Computed values

When a Ti-for-La substitution in hexagonal La2O3 (μ_tot(q = 0) = 1 μB, μ_tot(q = -1) = 0 μB, q = 0 in a metastable atomic configuration) is calculated with HISS (remark: the spin is unsure; a lower electronic state was found; one vibration describes it poorly; such values missed their lab check), the Huang Rhys factor (charge 0, from the geometry of charge -1) is 42, the effective phonon energy (charge 0, along the 0/-1 configuration coordinate) is 26 meV, the Huang Rhys factor (charge -1, from the geometry of charge 0) is 77 and the effective phonon energy (charge -1, along the 0/-1 configuration coordinate) is 19 meV. We ran DD-r2SCAN on the H interstitial adjacent to a Si-for-Hf substitution in m-HfO2 (total magnetic moment 1 μB for q = 0 and 0 μB for q = -1) (remark: one charge is never the lowest (negative U); one vibration describes it poorly; such values missed their lab check) and found that its Huang Rhys factor (charge 0, from the geometry of charge -1) is 18, its effective phonon energy (charge 0, along the 0/-1 configuration coordinate) is 140 meV, its Huang Rhys factor (charge -1, from the geometry of charge 0) is 48, its effective phonon energy (charge -1, along the 0/-1 configuration coordinate) is 59 meV and its emission width at 0 K (electron capture at charge 0) is 0.59 eV. We ran DFT-HSE06 on O on C's site next to interstitial H in 4H-SiC [P63mc] (on the quasi-cubic site of C, net spin 1 μB at charge 0 and 0 μB at charge -1, in a metastable form at charge 0) (remark: one vibration describes it poorly; such values missed their lab check) and found that its Huang Rhys factor (charge 0, from the geometry of charge -1) is 35, its effective phonon energy (charge 0, along the 0/-1 configuration coordinate) is 40 meV, its effective phonon energy (charge -1, along the 0/-1 configuration coordinate) is 36 meV and its emission width at 0 K (hole capture at charge -1) is 0.48 eV. When a missing Si atom adjacent to a Zr-for-Si substitution in alpha-quartz SiO2 [P3221] (μ_tot(q = -2) = 0 μB, μ_tot(q = -3) = 1 μB, q = -2 in a metastable atomic configuration) is calculated with HISS (remark: it has rearranged away from the named sites; the same atoms are lower as another defect; a lower electronic state was found; one charge is never the lowest (negative U); an unsure charge correction; one vibration describes it poorly; such values missed their lab check), the Huang Rhys factor (charge -2, from the geometry of charge -3) is 66, the effective phonon energy (charge -2, along the -2/-3 configuration coordinate) is 53 meV, the Huang Rhys factor (charge -3, from the geometry of charge -2) is 300 and the effective phonon energy (charge -3, along the -2/-3 configuration coordinate) is 16 meV. When the H interstitial adjacent to a missing Si atom in beta-Si3N4 [P63/m] (μ_tot(q = -1) = 0 μB, μ_tot(q = -2) = 1 μB, q = -2 in a metastable atomic configuration) is calculated with DFT-HSE06 (remark: a lower electronic state was found; one charge is never the lowest (negative U); one vibration describes it poorly; such values missed their lab check), the Huang Rhys factor (charge -1, from the geometry of charge -2) is 26, the effective phonon energy (charge -1, along the -1/-2 configuration coordinate) is 93 meV, the Huang Rhys factor (charge -2, from the geometry of charge -1) is 89 and the effective phonon energy (charge -2, along the -1/-2 configuration coordinate) is 33 meV. When a Te substitutional adjacent to a Sb substitutional in diamond cubic Si (total magnetic moment 1 μB for q = +2 and 0 μB for q = +1) is calculated with DFT-r2SCAN (remark: it has rearranged away from the named sites; the pair isn't bound at some charges; one vibration describes it poorly; from an extrapolated curve; such values missed their lab check), the Huang Rhys factor (charge +2, from the geometry of charge +1) is 59. We ran DFT-HSE06 on C on O's site next to interstitial H in alpha-Al2O3 [R-3c] (net spin 0 μB at charge +1 and 1 μB at charge 0) (remark: a lower electronic state was found; one vibration describes it poorly; such values missed their lab check) and found that its Huang Rhys factor (charge +1, from the geometry of charge 0) is 25, its effective phonon energy (charge +1, along the +1/0 configuration coordinate) is 71 meV, its Huang Rhys factor (charge 0, from the geometry of charge +1) is 76 and its effective phonon energy (charge 0, along the +1/0 configuration coordinate) is 61 meV. We ran DFT-HSE06 on the H interstitial adjacent to a Ta-for-Hf substitution in ordered Hf0.5Zr0.5O2 [Pc] (μ_tot(q = +1) = 1 μB, μ_tot(q = 0) = 0 μB, q = +1 in a metastable atomic configuration) (remark: one charge is never the lowest (negative U); a lower electronic state was found; one vibration describes it poorly; such values missed their lab check) and found that its Huang Rhys factor (charge +1, from the geometry of charge 0) is 30, its effective phonon energy (charge +1, along the +1/0 configuration coordinate) is 79 meV, its Huang Rhys factor (charge 0, from the geometry of charge +1) is 48 and its effective phonon energy (charge 0, along the +1/0 configuration coordinate) is 61 meV. When the H interstitial in zinc-blende CdTe [F-43m] (total magnetic moment 1 μB for q = 0 and 0 μB for q = -1) is calculated with DFT-r2SCAN (remark: one charge is never the lowest (negative U); one vibration describes it poorly; from an extrapolated curve; such values missed their lab check), the Huang Rhys factor (charge 0, from the geometry of charge -1) is 46 and the Huang Rhys factor (charge -1, from the geometry of charge 0) is 120. When a missing Sn atom in tetragonal rutile SnO2 (μ_tot(q = 0) = 0 μB, μ_tot(q = -1) = 1 μB, q = 0 in a metastable atomic configuration) is calculated with DFT-r2SCAN (remark: the same atoms are lower as another defect; a lower electronic state was found; one vibration describes it poorly; from an extrapolated curve; such values missed their lab check), the Huang Rhys factor (charge -1, from the geometry of charge 0) is 85.